Simulation summary

Compound	Space group	Case	Theory	Remark	Result
AgAu4Pd4	I4/mmm	(100) slab, 16.9-Å-thick slab	rev-vdW-DF2	-	electronic density of states near the Fermi level (within about 0.2 eV) 0.774 states/eV per atom
NbNiSi2	P4/nmm	-	TM	-	net magnetic moment μ 0.12 μB/atom
Al4Co2CuRu	P4/mmm	neutral Ru monovacancy, calculated in a cell of 32 atoms	HSE06	-	electronic density of states near the Fermi level (within about 0.4 eV) 0.286 states/eV per atom
InPRh2	Pmmn	(100) slab, 7.1-Å-thick slab	HISS	doubtful	E_vac − EF 4.80 eV
Ir2Mg2Sr	I4/mmm	(100) slab, 10.9-Å-thick slab	HSE06	doubtful: it includes the strain energy of another functional's geometry	surface formation energy 1.25 J m-2
HfMoN	P4/nmm	(100) slab, 9.5-Å-thick slab	r2SCAN+rVV10+SOC	-	E_vac − EF 3.59 eV
Ge6Mo2W	Immm	-	r2SCAN+SOC	doubtful: it includes the strain energy of another functional's geometry	formation energy from the elements -0.02 eV atom⁻¹
C2CoGd	Cc	-	PBEsol	-	net magnetic moment μ 1.75 μB/atom
BC3Nb8	C2/m	-	PBEsol	-	formation energy from the elements -0.50 eV atom⁻¹
Cl6KMgSb	P312	-	PBEsol+D3(BJ)	doubtful: it relaxed to a cell whose proportions differ from the given one's by over 8%	atomic volume 26.5 Å³/atom
ordered LaIr2Ge1.5Si0.5	C222	Ga incorporated on the Ge sublattice (4-fold site), 1/9 substitution	r²SCAN	-	unit-cell parameter a 6.028 Å; cell parameter along the b axis 6.021 Å; c lattice constant 10.18 Å; mean distance between the dopant and its 4 nearest neighbours 2.493 Å; atomic volume change ΔΩ/Ω0 0.002 %
SSe2Te3Zn6	Cm	As incorporated on the Se sublattice (site 2 of 2), 1/4 substitution	HSE06	-	computed maximum gap around the Fermi energy 1.390 eV; computed HOMO-LUMO gap 0.000 eV
ordered GaP0.25As0.375Sb0.375	Pm	neutral As-on-Ga antisite defect (site 6 of 8), 32 atoms per supercell, pure elements as reference	PET-OMAD-S (machine-learned potential)	-	E_form 1.35 eV
Al7Co3Ni2Pt2	P2/m	-	BEEF-vdW	doubtful	atomic volume 12.8 Å³/atom
Si6TaTi2	C222	-	r²SCAN	-	unit-cell parameter a 4.739 Å; cell parameter along the b axis 8.179 Å; c lattice constant 6.556 Å
BiCsF6Hg	P312	neutral F monovacancy, 27 atoms per supercell, pure elements as reference	HSE06	-	E_form 3.51 eV
Pd2SnY	-	(110) surface slab, ~7 Å thick, outermost Pd replaced by Au	PBEsol	-	avg. NN distance rNN 2.873 Å; thickness t measured between outermost atomic centres 5.005 Å; substituent–host nearest-neighbor distance in the film 2.881 Å
rhombohedral strontium monouranate	-	-	PET-OMat-S (machine-learned potential)	-	atomic volume 14.0 Å³/atom
scandium monotelluride	P4/nmm	(110) slab, 5.6-Å-thick slab	PBEsol	-	electronic density of states near the Fermi level (within about 0.2 eV) 0.708 states/eV per atom
ordered Ta1.5Nb0.5NiSi2	Cm	-	r2SCAN+rVV10	-	electronic density of states near the Fermi level (within about 0.4 eV) 0.273 states/eV per atom; ΔE_mix vs. Immm Nb2NiSi2 and Immm Ta2NiSi2 -0.963 meV atom⁻¹
IrNZr3	Cmcm	Hf incorporated on the Zr sublattice (15-fold site), 1/18 substitution	SG4	-	electronic density of states near the Fermi level (within about 0.4 eV) 0.603 states/eV per atom
SSeTeZn3	Pm	Bi incorporated on the Te sublattice (site 1 of 2), 1/4 substitution	WC	doubtful: it includes the strain energy of another functional's geometry	energy of substitution 1.77 eV
ordered K0.5Na0.25Li0.25AgI2	P222	-	r²SCAN	-	mass density 4.334 g/cm3; avg. NN distance rNN 2.836 Å; unit-cell parameter a 7.813 Å; cell parameter along the b axis 8.448 Å; c lattice constant 9.026 Å; average distance between Li and its 4 nearest neighbours 2.828 Å
LaPt2ScZn	I-4m2	(100) slab, 6.1-Å-thick slab	PBEsol	-	surface formation energy 1.32 J m-2